{"compound": "Gd2Os3B5", "space_group": "C2", "method": "DFT (r2SCAN)", "formation energy [eV per atom]": -0.55}
{"compound": "CoTi4Se8", "space_group": "C2/m", "method": "DFT (r2SCAN)", "remark": "the magnetic order is undecided", "net magnetic moment [μB per atom]": 0.11}
{"compound": "YFeSi2 (150) surface", "space_group": "Cmcm", "method": "DFT (r2SCAN)", "surface energy [J/m²]": 1.24}
{"compound": "Cu3AsS4 (110) surface", "space_group": "Pmn21", "method": "DFT (r2SCAN)", "ionization potential [eV]": 4.98}
{"compound": "HfGeS", "space_group": "P4/nmm", "method": "r²SCAN+rVV10", "density [g/cm³]": 9.11, "energy above competing phases [meV/atom]": -63, "cohesive energy [eV/atom]": 5.84, "states at Fermi level [per eV per atom]": 0.13, "measured": "density = 9.09 g/cm³ (tetragonal, X-ray density)"}
{"compound": "CdSb2Se4", "space_group": "C2/m", "system": "gap: HSE06, wavelength: 589, thickness: 500", "method": "r²SCAN with independent particles and HSE06's gap", "spread of the onset of absorption between polarisations [eV]": 0.26, "absorption coefficient at 589 nm [per μm]": 10.06, "limiting solar efficiency of a film 500 nm thick [%]": 23.1, "electronic permittivity by independent particles": 11.26}
{"compound": "Sr6PbO8 (311) surface", "space_group": "Fm-3m", "method": "DFT (r2SCAN)", "surface energy [J/m²]": 1.08}
{"compound": "Ce3O2Se3", "space_group": "I4/mmm", "method": "DFT (r2SCAN)", "formation energy [eV per atom]": -2.81}
{"compound": "Ag3SnTe3 (2-1-16) surface", "space_group": "R-3", "method": "r²SCAN+rVV10", "surface energy [J/m²]": 0.42}
{"compound": "Be8Sn7CAs12P4", "space_group": "P1", "method": "r²SCANh", "calculated band gap with spin-orbit coupling [eV]": 0.99, "density [g/cm³]": 4.90, "energy above competing phases [meV/atom]": 128}
{"compound": "OsBe7Ge8As16 (02-1) surface", "space_group": "P1", "method": "DFT (r2SCAN)", "surface energy [J/m²]": 0.83}
{"compound": "LuAgSb2", "space_group": "P4/nmm", "method": "DFT (r2SCAN)", "density [g/cm³]": 9.16, "energy above competing phases [meV/atom]": 36, "cohesive energy [eV/atom]": 3.64, "states at Fermi level [per eV per atom]": 0.26}